DFT (r2SCAN) run on CuHfRhSi2 (space group I-4m2, no. 119) finished: theoretical density = 9.185 g cm⁻³, mean nearest-neighbour (NN) spacing = 2.436 Å, cell parameter a = 3.743 Å, c lattice constant = 10.35 Å, average nearest-neighbor distance at the 16-coordinate Hf site = 3.038 Å